Al4PAs3 (Pmm2, No. 25), +1% biaxial strain parallel to (001) by PBEsol → unit-cell edge length a 4.022 angstrom, lattice constant b 8.045 angstrom, length of lattice vector c 5.560 angstrom, density 3.357 g/cm^3, mean distance to the closest neighbouring atom 2.425 angstrom, shortest As–neighbor distance in the first coordination shell 2.458 angstrom
BaCeNCl3 (Ima2, No. 46), +3.6% biaxial strain parallel to (001) by PBE → mean atomic volume 28 Å3/atom
α-B6O, uniaxial ε_[1-100] = +1.6%, ε⊥ = 0 by PBEsol → computed smallest valence-to-conduction band gap at the same k-point 1.774 eV
Cu4InGa3O8 (P-3m1), -2% biaxial strain in the (10-10) plane by PBEsol → mean atomic volume 11 Å3/atom